Computed values

Compound, Functional, Remark, Result
P42/mnm MoO2(101) on P42/mnm Bi2MgO6(101), r2SCAN+rVV10, this method failed a lab check: work of separation, ideal work of separation (W_sep) 5.07 J m-2
bcc Na (110) grown on tetragonal AgAlSe2 (101), r2SCAN+rVV10, this method failed a lab check: work of separation, ideal work of separation (W_sep) 0.979 J m-2
Pm-3m MgPd(100) on Pm-3n V3Sb(100), r2SCAN+rVV10, -, ideal work of separation (W_sep) 3.37 J m-2; closest atomic contact across the interface 2.40 Å; CPD 1.10 eV
cubic CoCr2O4 (100) grown on tetragonal CaHI (001), r2SCAN+rVV10, -, ideal work of separation (W_sep) 0.420 J m-2; closest atomic contact across the interface 2.68 Å; interfacial dipole 0.494 eV
"P213 CoSi(110) on P4/nmm BaZrN2(001), fit 2", r2SCAN+rVV10, this method failed a lab check: work of separation, ideal work of separation (W_sep) 1.73 J m-2
cubic Rb2Te (111) grown on cubic CoCr2O4 (111), r2SCAN+rVV10, -, ideal work of separation (W_sep) 0.981 J m-2; closest atomic contact across the interface 2.59 Å; interfacial dipole -3.03 eV
rhombohedral RbLaO2 (10-14) grown on hexagonal ZnO (11-20), r2SCAN+rVV10, -, ideal work of separation (W_sep) 1.55 J m-2; closest atomic contact across the interface 1.99 Å; interfacial dipole -3.23 eV
"Heusler Co2MnSn (110) grown on perovskite Ti3AlC (110), coincidence cell 2", r2SCAN+rVV10, -, ideal work of separation (W_sep) 4.20 J m-2; closest atomic contact across the interface 2.39 Å
R-3m KDyS2(10-14) on Pm-3m BaSnO3(100), r2SCAN+rVV10, -, ideal work of separation (W_sep) 2.10 J m-2; closest atomic contact across the interface 2.43 Å; interfacial dipole 0.351 eV
MAX-phase V2GaC (0001) grown on hexagonal NbSi2 (10-11), r2SCAN+rVV10, -, ideal work of separation (W_sep) 4.44 J m-2; closest atomic contact across the interface 2.34 Å; CPD -0.242 eV
cubic NiMnSb (100) grown on cubic LuMg (100), r2SCAN+rVV10, -, ideal work of separation (W_sep) 3.49 J m-2; closest atomic contact across the interface 2.51 Å; CPD 0.554 eV
monoclinic ZrS3 (001) grown on rhombohedral GeSb2Te4 (0001), r2SCAN+rVV10, -, ideal work of separation (W_sep) 0.285 J m-2; closest atomic contact across the interface 3.75 Å; interfacial dipole 0.0514 eV
"fcc Pt (100) grown on cubic ZrOS (100), coincidence cell 3", r2SCAN+rVV10, this method failed a lab check: work of separation, ideal work of separation (W_sep) 2.70 J m-2
bilayer CoCl2O8, r2SCAN+rVV10, -, work of adhesion (W_ad) 0.192 J m-2; tangential stiffness 54.2 GPa/nm; vertical separation Δz from the lower layer's top atom to the upper layer's bottom atom 0.712 Å
interface between NiAl (110) and AlF3 (10−10), r2SCAN+rVV10, this method failed a lab check: a work of adhesion's change between two substrates, separation work 0.190 J m-2; adhesion energy W_ad (capped at twice the metal's surface energy) 0.188 J m-2; contact angle (CA) 155 deg
orthorhombic PbO (100) grown on perovskite YScO3 (110), r2SCAN+rVV10, -, ideal work of separation (W_sep) 0.482 J m-2; closest atomic contact across the interface 2.44 Å; interfacial dipole 0.269 eV
interface between Cd (0001) and MgF2 (110), r2SCAN+rVV10, this method failed a lab check: a work of adhesion's change between two substrates, separation work 0.370 J m-2; adhesion energy W_ad (capped at twice the metal's surface energy) 0.373 J m-2; contact angle (CA) 101 deg
cubic ZnSe (100) grown on monoclinic Ba2ZnO3 (001), r2SCAN+rVV10, -, ideal work of separation (W_sep) 0.973 J m-2; closest atomic contact across the interface 1.88 Å; interfacial dipole 1.87 eV
bcc V (111) grown on hexagonal Sm (0001), r2SCAN+rVV10, -, ideal work of separation (W_sep) 3.21 J m-2; closest atomic contact across the interface 2.67 Å; CPD 0.465 eV
hexagonal TaSi2 (0001) grown on hexagonal Pr (0001), r2SCAN+rVV10, -, ideal work of separation (W_sep) 2.91 J m-2; closest atomic contact across the interface 2.76 Å; CPD 1.02 eV
P-3m1 SrMg2As2(10-11) on Fm-3m ZrO2(110), r2SCAN+rVV10, -, ideal work of separation (W_sep) 1.21 J m-2; closest atomic contact across the interface 1.91 Å; interfacial dipole 0.493 eV
fcc Ag (100) grown on cubic PtP2 (100), r2SCAN+rVV10, this method failed a lab check: work of separation, ideal work of separation (W_sep) 2.02 J m-2
interface between Sb (0001) and Al-terminated LiAlO2 (101), r2SCAN+rVV10, this method failed a lab check: a work of adhesion's change between two substrates, separation work 0.360 J m-2; adhesion energy W_ad (capped at twice the metal's surface energy) 0.357 J m-2; contact angle (CA) 79.2 deg
"F-43m AlP(100) on R-3m KLaO2(10-14), fit 2", r2SCAN+rVV10, -, ideal work of separation (W_sep) 1.63 J m-2; closest atomic contact across the interface 1.78 Å; interfacial dipole 3.36 eV